| crystal | space group | system | method | remark | formation energy [eV atom⁻¹] |
|---|---|---|---|---|---|
| Cs$_{2}$LiBiI$_{6}$ | Fm$\bar{3}$m, No. 225 | - | r2SCAN | - | -1.36 |
| spinel CuCr$_{2}$S$_{4}$ | - | initial symmetry I41/amd | LDA | doubtful: it includes the strain energy of another functional's geometry | -0.70 |
| BaNbS$_{3}$ | Pm$\bar{3}$m, No. 221 | - | PET-MAD-S 1.6 (machine-learned potential) | - | -1.72 |
| SrCaFeH6 | F-43m | - | r2SCAN | - | -0.58 |